DFT results

With DFT-r2SCAN, we obtain for TaMoFe (P4/nmm, #129) an ε$_{2}$^inter(0.5 eV) of 78, an ε$_{2}$^inter(0.75 eV) of 68, an ε$_{2}$^inter(1 eV) of 51, an ε$_{2}$^inter(1.25 eV) of 43, an ε$_{2}$^inter(1.5 eV) of 31 and an ε$_{2}$^inter(2 eV) of 29.
Calculations on Ru$_{2}$PdAl$_{3}$ (P4/mmm, #123) with DFT-r2SCAN yield an ε$_{2}$^inter(3 eV) of 11 and an ε$_{2}$^inter(5 eV) of 5.6.
With DFT-r2SCAN, we obtain for MgNiCuGa (F$\bar{4}$3m, #216) an ε$_{2}$^inter(3 eV) of 16 and an ε$_{2}$^inter(5 eV) of 8.2.
Calculations on DyZn5Al3 (I4/mmm) with DFT-r2SCAN yield an ε$_{2}$^inter(0.5 eV) of 107, an ε$_{2}$^inter(0.75 eV) of 75, an ε$_{2}$^inter(1 eV) of 65, an ε$_{2}$^inter(1.25 eV) of 57, an ε$_{2}$^inter(1.5 eV) of 51 and an ε$_{2}$^inter(2 eV) of 33.
With DFT-r2SCAN, we obtain for Ba$_{2}$Ag$_{4}$InGa$_{3}$ (P$\bar{4}$m2, #115) an ε$_{2}$^inter(3 eV) of 5.0 and an ε$_{2}$^inter(5 eV) of 5.0.
With DFT-r2SCAN, we obtain for SrCa$_{3}$Pd (Amm2, #38) an ε$_{2}$^inter(3 eV) of 3.1 and an ε$_{2}$^inter(5 eV) of 2.4.
Calculations on Ni$_{2}$Cu$_{7}$Zn$_{3}$ (I4/mmm, #139) with DFT-r2SCAN yield an ε$_{2}$^inter(0.5 eV) of 67, an ε$_{2}$^inter(0.75 eV) of 18, an ε$_{2}$^inter(1 eV) of 14, an ε$_{2}$^inter(1.25 eV) of 16, an ε$_{2}$^inter(1.5 eV) of 17 and an ε$_{2}$^inter(2 eV) of 13.
Calculations on CeMg$_{2}$Si$_{2}$ (P4/mmm, #123) with DFT-r2SCAN yield an ε$_{2}$^inter(3 eV) of 15 and an ε$_{2}$^inter(5 eV) of 9.4.
Calculations on Ba2Au3Ga4Sn (P-4m2) with DFT-r2SCAN yield an ε$_{2}$^inter(3 eV) of 12 and an ε$_{2}$^inter(5 eV) of 5.8.
With DFT-r2SCAN, we obtain for Y$_{4}$ScRh$_{5}$ (P4/mmm, #123) an ε$_{2}$^inter(0.5 eV) of 77, an ε$_{2}$^inter(0.75 eV) of 42, an ε$_{2}$^inter(1 eV) of 33, an ε$_{2}$^inter(1.25 eV) of 20, an ε$_{2}$^inter(1.5 eV) of 14 and an ε$_{2}$^inter(2 eV) of 8.9.
Calculations on CaNi3AlB (P6/mmm) with DFT-r2SCAN yield an ε$_{2}$^inter(0.5 eV) of 43, an ε$_{2}$^inter(0.75 eV) of 40, an ε$_{2}$^inter(1 eV) of 43, an ε$_{2}$^inter(1.25 eV) of 34, an ε$_{2}$^inter(1.5 eV) of 27 and an ε$_{2}$^inter(2 eV) of 16.
Calculations on Sr$_{4}$Cu$_{3}$Ga (Pmm2, #25) with DFT-r2SCAN yield an ε$_{2}$^inter(3 eV) of 5.4 and an ε$_{2}$^inter(5 eV) of 2.8.